compound	symmetry	theory	elastic modulus C44 [GPa]	νH	polycrystalline P-wave velocity [km s⁻¹]	transverse elastic wave velocity in the polycrystal [km s⁻¹]	Debye temperature from elastic constants [K]
CaMg5As4	P-3m1	MACE-MPA-0 (machine-learned potential)	22.52	0.317	4.905	2.539	298.3